First-principles data

[DFT (PBEsol)] Sr-Ca-Ni-Zn compound SrCaNiZn (R3m, no. 160), (11-20) surface, film thickness 4.2 Å: calculated band-gap energy = 0.0 eV
[HSE06 hybrid DFT] CsCl-type PdIn, titanium replacing indium (Ti_In), 12.5% Ti-doped: density of states within about 0.4 eV of the Fermi energy = 0.361 states/eV per atom
[HISS] Ir-Ni compound IrNi2 (I4/mmm, no. 139): single-crystal elastic constant C33 = 295.8 GPa, single-crystal elastic constant C44 = 205.1 GPa, Poisson's ratio from the Hill-averaged bulk and shear moduli = 0.315
[r2SCAN meta-GGA] lithium silver bromide (LiAg3Br4) (I-42m, no. 121), neutral silver vacancy (V_Ag) (site 2 of 2), 32-atom simulation cell: calculated widest band gap in the vicinity of the Fermi level = 2.372 eV, calculated HOMO-LUMO gap = 0.000 eV
[BLYP] manganese telluride (MnTe2) (Pa-3, no. 205), (001) surface, film thickness 12.6 Å: net magnetic moment μ = 0.7 μB per atom
[DFT (PBEsol)] Fe-Co-Ga compound FeCo2Ga4 (I4/mmm, no. 139), neutral cobalt on the iron site (Co_Fe), 28-atom supercell, referenced to the pure elements: formation energy = -0.2 eV
[HSEsol] Be3HgMgZnTe6 (Cm, no. 8): calculated band-gap energy = 1.6 eV
[optB88-vdW] potassium palladium sulfide (K2PdS2) (Immm, no. 71), (100) surface, film thickness 9.0 Å (remark: doubtful: it includes the strain energy of another functional's geometry): surface formation energy = 1.0 J m-2
[MS-PBEl] OsO2Br2 (Fmmm) (remark: doubtful: the average over energy may be far from the value at the Fermi level itself, and can even change the other way): density of states within about 0.4 eV of the Fermi energy = 0.669 states/eV per atom
[DFT (PBEsol)] Ba3Be3As2PH3 (R3): static dielectric constant ε0 = 15
[DFT (PBEsol)] mercury zinc selenide (Hg2Zn3Se5) (Imm2, no. 44): min. optical phonon freq. at Γ (imag. as negative) = 24.55 cm^-1
[PET-MAD-S 1.6+D3(BJ) (machine-learned potential)] barium silver gold fluoride (BaAgAuF12) (Pmm2, no. 25) (remark: doubtful: the cell and its end members may not have kept one structure): excess enthalpy over a mechanical mixture of P-4m2 BaAu2F12 and P-4m2 BaAg2F12 = -6.899 meV/atom
[vdW-DF2] Zr4AsN2S(11-20) surface (P-6m2, no. 187), film thickness 6.8 Å: vacuum work function = 3.8 eV
[SCAN] K3NbO2S2 (Fmm2, no. 42) (remark: doubtful: it includes the strain energy of another functional's geometry): formation energy per atom = -2.0 eV per atom
[r2SCAN meta-GGA] Y-Pt-In compound YPt2In (P2_1/m, no. 11), (010) surface, film thickness 4.4 Å: calculated band-gap energy = 0.0 eV
[PET-OMat-S (machine-learned potential)] FePtMn6 (P-6m2): formation energy per atom = -0.1 eV per atom